compound	symmetry	method	result
TaPt3	Pm-3m, No. 221	HSE06	minimum optical phonon frequency ω_min at the Γ point (imaginary modes negative) 98.37 cm⁻¹
MoNbPd4	Pmmm, No. 47	r2SCAN	DOS near EF (about ±0.2 eV) 0.603 states/eV per atom; directionally averaged bare plasma frequency 5.591 eV; ρ0λ averaged over transport directions 8.934 10⁻¹⁶ Ω m²